Simulation summary

According to transition-state theory on rev-vdW-DF2//r2SCAN+rVV10, the reaction [C6H6N]* + Ru(EtCp)2 → EtCp* + [C6H6N]Ru(EtCp) (Ru(EtCp)2 = bis(ethylcyclopentadienyl)ruthenium) at a full inhibitor layer of aniline (bound by aniline + OH* → C6H6N* + H2O; 4.6 per nm²), less one molecule per cell, on hydroxylated monoclinic HfO2(-111), with 2.3 terminal OH and 2.3 bridging OH per nm² (1.31 nm² cell, gas at 10 Pa) (remark: not checked against measurements; from a constrained structure, not a true saddle; the final products' energy is unknown; with estimated vibrations) has a log10 of the net rate per site in s⁻¹ at 150 °C, for this reaction in the absence of competing ones of -71.3, a log10 of the net rate per site in s⁻¹ at 250 °C, for this reaction in the absence of competing ones of -57.9 and a log10 of the net rate per site in s⁻¹ at 350 °C, for this reaction in the absence of competing ones of -48.8.
According to transition-state theory on optB88-vdW//r2SCAN+rVV10, the reaction [C2H3O2]* + Mo(MeCp)(CO)2(NO) → [C2H3O2]Mo(MeCp)(CO)(NO)* + CO (Mo(MeCp)(CO)2(NO) = dicarbonyl(methylcyclopentadienyl)(nitrosyl)molybdenum) at a full inhibitor layer of acetic acid (bound by AcOH + OH* → C2H3O2* + H2O; 3.4 per nm²) on amorphous SiO2 with 4.1 OH per nm² (1.45 nm² cell, gas at 10 Pa) (remark: not checked against measurements; from a constrained structure, not a true saddle; one patch of a glass that a learned potential made; the slab has a lower form; with estimated vibrations) has a log10 of the net rate per site in s⁻¹ at 150 °C, for this reaction in the absence of competing ones of -8.9, a log10 of the net rate per site in s⁻¹ at 250 °C, for this reaction in the absence of competing ones of -7.4 and a log10 of the net rate per site in s⁻¹ at 350 °C, for this reaction in the absence of competing ones of -6.4.
At the transition-state theory on r2SCAN+rVV10 level, the reaction Ru(EtCp)2 → Ru(EtCp)* + EtCp* (Ru(EtCp)2 = bis(ethylcyclopentadienyl)ruthenium) at a full inhibitor layer of butyltrihydroxysilane (bound by Si(nBu)(OH)3 → SiC4H11O3* + ½ H2; 5.4 per nm²), less one molecule per cell, on clean Cu(111) (1.48 nm² slab cell, gas phase at 10 Pa) (remark: not checked against measurements; a surface atom is drawn up, over an unknown barrier; from a constrained structure, not a true saddle; the final products' energy is unknown; the inhibitors move aside, over an unknown barrier; the reference layer relaxed to a lower form; with estimated vibrations) shows a log10 of the net rate per site in s⁻¹ at 150 °C, for this reaction in the absence of competing ones of -43.0, a log10 of the net rate per site in s⁻¹ at 250 °C, for this reaction in the absence of competing ones of -34.9 and a log10 of the net rate per site in s⁻¹ at 350 °C, for this reaction in the absence of competing ones of -29.4.
At the transition-state theory on r2SCAN+rVV10 level, the reaction Mo(cht)(CO)3 → C10H7MoO3* + H* (by C-H scission, on the surface's metal atoms; Mo(cht)(CO)3 = tricarbonyl(cycloheptatriene)molybdenum) at a full inhibitor layer of 3-hexyne (bound by hexyne → C6H9* + ½ H2; 2.8 per nm²), less one molecule per cell, on bare TiN(100) surface (1.78 nm² slab cell, gas phase at 10 Pa) (remark: not checked against measurements; assumes that the H is carried off; from a constrained structure, not a true saddle; its electronic state is in doubt; other bonds change too; with estimated vibrations) shows a log10 of the net rate per site in s⁻¹ at 150 °C, for this reaction in the absence of competing ones of -5.9, a log10 of the net rate per site in s⁻¹ at 250 °C, for this reaction in the absence of competing ones of -5.2 and a log10 of the net rate per site in s⁻¹ at 350 °C, for this reaction in the absence of competing ones of -4.8.
At the transition-state theory on optB88-vdW//r2SCAN+rVV10 level, the reaction [C3H5O]* + HfCl4 → Cl* + [C3H5O]HfCl3 at a full inhibitor layer of acetone (bound by acetone → C3H5O* + ½ H2; 4.7 per nm²) on clean W(110) (1.48 nm² slab cell, gas phase at 10 Pa) (remark: not checked against measurements; from a constrained structure, not a true saddle; the top may be a constrained point on the way into the layer; with estimated vibrations) shows a log10 of the net rate per site in s⁻¹ at 150 °C, for this reaction in the absence of competing ones of 2.9, a log10 of the net rate per site in s⁻¹ at 250 °C, for this reaction in the absence of competing ones of 2.1 and a log10 of the net rate per site in s⁻¹ at 350 °C, for this reaction in the absence of competing ones of 1.6.
At the transition-state theory on r2SCAN+rVV10 level, the reaction [C4H11O3Si]H* + Hf(NMe2)4 → [C4H11O3Si]Hf(NMe2)3* + HNMe2 (Hf(NMe2)4 = tetrakis(dimethylamido)hafnium) at a full inhibitor layer of butyltrihydroxysilane (bound by Si(nBu)(OH)3 → SiC4H11O3* + ½ H2; 5.1 per nm²) on clean Ru(0001) (1.57 nm² slab cell, gas phase at 10 Pa) (remark: not checked against measurements; a product has no bond to the surface, and might desorb; an unconfirmed saddle; the separated products may be too high; with estimated vibrations) shows a log10 of the net rate per site in s⁻¹ at 150 °C, for this reaction in the absence of competing ones of -17.1, a log10 of the net rate per site in s⁻¹ at 250 °C, for this reaction in the absence of competing ones of -15.1 and a log10 of the net rate per site in s⁻¹ at 350 °C, for this reaction in the absence of competing ones of -13.7.